At the r²SCAN level, a self-trapped hole in Ba$_{3}$CdTa$_{2}$O$_{9}$ (P$\bar{3}$m1) shows an E$_{trap}$ of 0.72 eV, a height of the level above the top of the valence band of 2.12 eV and an energy cost of the lattice distortion of 1.40 eV.
At the r²SCAN level, a self-trapped hole in Bi14Mo5O36 (C2) shows an E$_{trap}$ of 0.51 eV, a height of the level above the top of the valence band of 1.19 eV and an energy cost of the lattice distortion of 0.68 eV.
According to r²SCAN, a self-trapped electron in HfOS (P2$_{1}$3) (remark: no self-trapped carrier was found) has an E$_{trap}$ of 0.00 eV.
According to r²SCAN, a self-trapped electron in Ag$_{2}$GeO$_{3}$ (P2$_{1}$2$_{1}$2$_{1}$) (remark: no self-trapped carrier was found) has an E$_{trap}$ of 0.00 eV.